Calculated properties

compound, space group, case, functional, remark, result
magnesium aluminium oxide spinel, -, Cr substituting for Mg, HSE, -, minimum Cr–O interatomic distance in charge state +3 1.69 Å; chromium displacement from the lattice site in the +3 charge state 0.01 Å; minimum Cr–O interatomic distance in charge state +2 1.77 Å; chromium displacement from the lattice site in the +2 charge state 0.00 Å; minimum Cr–O interatomic distance in charge state +1 1.87 Å; chromium displacement from the lattice site in the +1 charge state 0.03 Å
Ru(0001) with 1 ML of H in fcc sites, -, "surface Ru atom (bonded to 2 H and 9 Ru; level with the adsorbate-free surface's top heavy atom; one of 3 alike) beside reacted HfCp(NMe2)3 (turned into C11H24HfN3 (with H from the slab, with no bond to the surface)), surface coverage 0.99 nm⁻²", PBEsol ΔSCF on r²SCAN+rVV10 geometries, "its lab check passed, but had no case like this; other products may be lower", "binding energy of the Ru 3d5/2 photoemission line (zero at the Fermi level, calibrated using one measured line) 279.72 eV; Ru 3d5/2 binding energy shift relative to the substrate peak -0.27 eV"
"hydroxylated monoclinic HfO2(-111), with 2.3 terminal OH and 2.3 bridging OH per nm²", -, "surface Hf atom (bonded to 6 O, and to N of the adsorbate; 1.8 Å below the adsorbate-free surface's top heavy atom; one of 2 alike) beside the adsorbed product of the step O-H* + HfCp(NMe2)3 → O-Hf(C5H5)(NMe2)2* + HNMe2, coverage 0.76 per nm²", HSE06 ΔSCF on r²SCAN+rVV10 geometries, "its lab check passed, but had no case like this; the product may have lower forms; less sure for a transition metal in a compound", Hf 4f7/2 binding energy shift relative to the substrate peak 0.02 eV
α-quartz silicon(IV) oxide, P3221, "P substituting for O, charge 0, C1 symmetry, atom: the defect's P, with 2 Si as neighbours", r²SCAN, -, bond angle θ(Si-P-Si) 108 °
gas-phase EI fragmentation TaO(OH)2 + e⁻ → [Ta(OH)2]⁺ + O + 2e⁻, -, -, CCSD(T)//ωB97X-D3(BJ), not checked against measurements; a ground state's spin is unsure, thermochemical threshold E_th(0 K) 14.90 eV
"H-loss step CH3NH2* → CH3NH* + H* on the ScSi(010) slab (Sc/Si-terminated, bulk cell edges c < a < b)", -, -, harmonic transition-state theory on optB88-vdW//rev-vdW-DF2, the same calculation in rev-vdW-DF2 missed its lab check on barriers, "log10 of the site-normalized backward rate constant in s⁻¹ at unit coverages, 300 °C -1.8; log10 of the reactive uptake coefficient per gas-surface collision at T = 300 °C -0.9"
ferroelectric o-phase (Pca21) Hf0.5Zr0.5O2 (001) layer between two grounded Ta-terminated TaN (111) contacts, -, "6 cation planes thick, ordered alloy, rock-salt TaN strained to fit the film, abrupt single-domain model, polarization counted from cubic fluorite, at the interface that the polarization points toward", r²SCAN+rVV10, not checked against measurements; an electrode reconstructed, "interlayer spacing between the last cation layer of the film and the first electrode layer 2.54 Å; first-layer buckling of the electrode 0.40 Å; net charge of the nearer electrode half by Bader partitioning, normalised to interface area 1.36 e/nm²; average net Bader charge of the outermost O in the film -1.32 e; maximum O–cation rumpling at the film's termination (positive for O outward) 1.00 Å"
gaseous SiOF(OH), -, name: fluoro(hydroxo)oxosilicon, ωB97M-V//ωB97X-D3(BJ), -, oxygen 2p content of the orbital vacated by vertical electron removal 90 %; silicon 3p content of the orbital vacated by vertical electron removal 6 %; root-mean-square radius of the orbital emptied on vertical ionisation 1.1 Å
clean TiN (100) facet, -, "reaction [C5H4N]* + Hf(NMe2)4 → NMe2* + [C5H4N]Hf(NMe2)3* (Hf(NMe2)4 = tetrakis(dimethylamido)hafnium) at a full inhibitor layer of pyridine (bound by pyridine → C5H4N* + ½ H2; 4.5 per nm²), surface cell area 1.78 nm², p = 10 Pa", transition-state theory on r²SCAN+rVV10, "not checked against measurements; from a constrained structure, not a true saddle; the final products' energy is unknown; with estimated vibrations", "log10(net TOF / s⁻¹) at 150 °C, without competing reactions -66.7; log10(net TOF / s⁻¹) at 250 °C, without competing reactions -55.4; log10(net TOF / s⁻¹) at 350 °C, without competing reactions -47.7"
non-crystalline HfF4, -, "ligand transfer F* + SiCl2(CH3)2 → Cl* + SiFCl(CH3)2, which hands Cl to a top Hf atom (originally bonded to 6 F), periodic surface cell, 1.39 nm² in area", ωB97M-V//r²SCAN+rVV10, not checked against measurements; one site of one small amorphous model, "adsorption energy before reaction (negative if bound) -0.76 eV; reaction energy from the separated reactants to the separated products -0.28 eV; ΔE from separated reactants to adsorbed products, prior to desorption -1.06 eV; desorption energy (E_des) of the gas-phase product 0.78 eV"
aqueous-phase reaction C5H8O2 = C5H7O2⁻ + H⁺, -, "ligand, in any protonation state: acetylacetonate", LC-ωPBE-D3(BJ)/SMD//B3LYP-D4 with no outer waters and a literature proton hydration energy, the same calculation in ωB97M-V/SMD missed its lab check; the method's mean absolute error on like measurements is 3.8 log units, "dissociation constant (pKa, 25 °C) 16.7"
layered hexagonal (held flat) GaN with Gd on 8.33% of the cation sites, -, "clamped to the wurtzite phase's (0001) plane at -3% biaxial strain, one quasi-random Ga44Gd4N48 cell", r²SCAN+rVV10, -, "cell volume divided by the number of cation sites 25.76 Å3; ratio of lattice constants c/a 1.925; average in-plane normal stress, (σ_1 + σ_2)/2, tension positive -11.4 GPa"
elementary step Ti(N(CH3)2)2Cl2* + AlI3* → Ti(N(CH3)2)2Cl* + AlClI3* over the Al-terminated (110) surface of Al3Ti, -, -, optB88-vdW//rev-vdW-DF2, "the same calculation in rev-vdW-DF2 missed its lab check; the program warned about an electronic state; only an estimate, as no saddle converged; further bonds break past the saddle", E_act vs. separately adsorbed reactants 1.34 eV
isolated Ir adatom on Ir(111) with in-surface Ag at a concentration of 1/4 ML, -, -, RPBE, the same calculation in r2SCAN+rVV10 missed its lab check on metal adatoms; the added element's arrangement is assumed, "E_ads (vs. isolated atom, negative = bound) -5.291 eV"
β-Si3N4(0001) with 6.0 NH2 and 6.0 NH per nm², -, "band of the C-H stretch of CH bonded to two C and Hf (8 modes per cell) at the reacting site after the step N-H* + Hf(MeCp)2Me(OMe) → N-Hf(MeCp)2(OMe)* + CH4, 1.5 nm² cell", GGA-PBEsol, "not checked against measurements; the product may have lower forms; rough, from few k-points", "integrated IR absorption intensity per cell, summed over both in-plane polarisations 77 km/mol"
HCN* → CN* + H* on the Al-terminated Al3Ta(110) surface, -, -, rev-vdW-DF2, this method missed its lab check, barrier height from the adsorbed reactant to the transition state 1.09 eV; energy of the activated complex relative to the reactant in the gas phase -0.25 eV
"amorphous MoO3 with an OH density of 4.1 nm⁻², as a model of native Mo oxide", -, "reaction HfCl4 → HfCl3* + Cl*, 1.46 nm² of surface per supercell", r²SCAN+rVV10, not checked against measurements; one patch of a glass that a learned potential made, adsorbed-product state energy with respect to the isolated reactants -1.01 eV
magnesium at the Σ5 (310)[001] symmetric tilt grain boundary in fcc aluminum, -, solute coverage of one atom per 1.01 nm², GGA-PBEsol, the same calculation in r2SCAN missed its lab check, "E_seg at the most favorable segregation site, relative to a substitutional site in bulk Al (negative if bound) -0.49 eV"
SiCl2 adsorbed on Cl-terminated Si(100)-(2×1) with one Cl per dimer atom, -, "adsorbed without dissociation, 0.85/nm²", r²SCAN+rVV10, "at best metastable, as a reacted form is lower in r2SCAN+rVV10", sum of the net atomic Bader charges over the adsorbate -0.01 e; shift in the local vacuum level above the surface upon adsorption 0.30 eV
amorphous InGaZnO4 (a-InGaZnO4), -, "In atom (bonded to 5 O at 2.01 to 2.48 Å), undefected host, quenched structure no. 4", HSE06 on r²SCAN geometries, "such values missed their lab check, which had only other elements; a learned potential made the glass", ¹¹⁵In NMR quadrupolar coupling parameter C_Q 267 MHz
SiH2I* → SiH2* + I* on Si-terminated TiSi(210) (b < c < a), -, -, RPBE//rev-vdW-DF2, the saddle has no imaginary mode on a rigid slab, barrier height from the adsorbed reactant to the transition state 0.16 eV
amorphous In2O3, -, "In atom (neighbours O at 2.11, 2.21, 2.22, 2.23, 2.45 and 2.51 Å; H at 1.92 Å; nearest metal In at 3.33 Å; 1.92 Å from the defect) at an O vacancy holding one H (charge -1; as H on metal; the missing O was bonded to 3 In; nearest metals In at 1.8 Å, In at 1.9 Å, In at 2.2 Å, In at 3.5 Å and In at 3.5 Å)", r²SCAN ΔSCF, "not checked against measurements; a learned potential made the glass; it may ionize in a larger cell; metals trap two of the electrons, and in HSE06 such forms are almost never as stable as charge +1; without the cell's charged background, about 0.2 eV higher per unit of positive charge", In 3d XPS binding energy shift vs. the mean over In atoms in the defect-free film -0.03 eV
amorphous oxide of Ga and Zn in the atomic ratio 1:5, -, "O atom (neighbours Zn at 1.87 Å (which has 4 O), Zn at 1.88 Å (3 O), Zn at 1.94 Å (4 O); 2.78 Å from the defect) at interstitial H (charge -1; as H on metal; nearest metals Zn at 1.6 Å, Zn at 1.8 Å, Zn at 1.9 Å, Zn at 3.3 Å and Zn at 3.4 Å)", LAK ΔSCF on r²SCAN geometries, "not checked against measurements; a learned potential made the glass; usually not the lowest form at this charge; without the cell's charged background, about 0.2 eV higher per unit of positive charge", O 1s XPS binding energy shift vs. the mean over O atoms in the defect-free film -0.52 eV
amorphous oxide of In and Zn in the atomic ratio 1:3, -, "O atom (of a hydroxyl; neighbours Zn at 1.96 Å (which has 4 O), Zn at 2.06 Å (4 O), In at 2.27 Å (6 O); H at 1.007 Å; 1.01 Å from the defect) at interstitial H (charge -1; as a hydroxyl; nearest metals In at 2.3 Å, Zn at 2.4 Å, Zn at 2.6 Å, In at 2.7 Å and Zn at 2.7 Å)", HSE06 on r²SCAN geometries, "such values missed their lab check; a learned potential made the glass; it may ionize in a larger cell; metals trap two of the electrons, and in HSE06 such forms are almost never as stable as charge +1", ¹⁷O C_Q -3.65 MHz; EFG tensor asymmetry 0.40
interstitial H in amorphous In-Zn oxide (In:Zn = 1:2), -, 156-atom sample no. 2, DD-PBE0 + transition-state theory with r²SCAN prefactors, "a learned potential made the glass; the activation energy is too high, to judge by measurements; corrected for the glass's own relaxation", "common logarithm of the defect's diffusion coefficient in cm² s⁻¹, charge state +1, 100 °C -19.4; common logarithm of the defect's diffusion coefficient in cm² s⁻¹, charge state +1, 200 °C -15.6; common logarithm of the defect's diffusion coefficient in cm² s⁻¹, charge state +1, 300 °C -13.1; common logarithm of the defect's diffusion coefficient in cm² s⁻¹, charge state +1, 400 °C -11.4"
the gas-phase reaction Zr(OH)(OMe)3 → Zr(OH)(OMe)2 + OMe, -, -, CCSD(T)//PBE0-D3(BJ), not checked against measurements, bond dissociation enthalpy at 298 K 473.1 kJ/mol
Rh2Si(010), Pnma, axes: 5.5 × 3.9 × 7.4 Å, RPBE//rev-vdW-DF2, not checked against measurements, work function 4.66 eV
"SiMe3Cl adsorbed on fluorinated wurtzite ZnO(10-10), with 11.9 F per nm²", -, "coverage 0.75 per nm², reacted: split into SiC3H9 (on F) and Cl (on Zn), 1 Si-Cl bond opened", HSE06-D3//r²SCAN+rVV10, "not checked against measurements; the surface is metastable, as it has a lower form; other products may be lower", adsorption energy of the reacted state relative to the gas-phase molecule (negative if exothermic) -1.49 eV
alpha-aluminum(III) oxide, R-3c, "Br substituting for O, net charge +1 e", r²SCAN, such values missed their lab check, "O 1s BE(defective) − BE(pristine), initial state only, 4-atom mean for the lower-valued of 2 kinds of site at 2.7 Å from the defect centre 0.41 eV; initial-state ΔE_B(O 1s) w.r.t. perfect crystal (avg. of 2 atoms at r = 2.7 Å from defect center, higher-valued of 2 site types at this r) 0.49 eV; O 1s binding-energy shift from the defect-free crystal in the initial-state approximation (average of 4 atoms 2.8 Å from the defect center) 0.51 eV; initial-state shift in O 1s core-electron binding energy (ΔCEBE) from its perfect-crystal value, for a single atom 2.9 Å from the defect center 0.49 eV; O 1s binding-energy shift from the defect-free crystal in the initial-state approximation (average of 2 atoms 3.9 Å from the defect center) 0.69 eV; O 1s binding-energy shift from the defect-free crystal in the initial-state approximation (average of 2 atoms 4.0 Å from the defect center) 0.57 eV"
H-free a-SiO_xC_y with 9 at.% C (cell composition Si42C10O64), -, "one Ne atom, at the bottleneck of one simulation cell, within a ring of 10 Si, 1 C and 9 O, centered 2.34 Å from the nearest atom of the unperturbed glass, shortest contact Ne···O 2.43 Å", PBE0-D3(BJ) on r²SCAN+rVV10 geometries, not checked against measurements; the glass is a bond-switching model, energy barrier for permeation from the gas phase to the highest saddle point on the most favourable path through the glass 0.25 eV; energy barrier for diffusion along the easiest path through the glass (highest point minus lowest-energy site) 0.34 eV
"aqueous conversion of [Co(C2H6O7P2)(H2O)4] (octahedral, quartet, ligand bound by 2 phosphoryl O, protonated at alcohol O and phosphoryl O ×2) to [Co(C2H6O7P2)(H2O)5] (octahedral, quartet, ligand bound by 1 phosphoryl O, protonated at alcohol O and phosphoryl O ×2)", -, "balanced by liquid water; ligand, in any protonation state: 1-hydroxyethane-1,1-diphosphonate", LC-ωPBE-D3(BJ)/SMD//B3LYP-D4 with no outer waters, not checked against measurements, standard Gibbs free energy change at 25 °C 10.1 kJ/mol
gaseous RhCp(OH2)⁻, -, "quartet, in loosely held pieces, anion of: aqua(cyclopentadienyl)rhodium", ωB97X-D3(BJ), -, minimum Rh-C distance 2.319 Å; internuclear separation R(Rh–O) 3.458 Å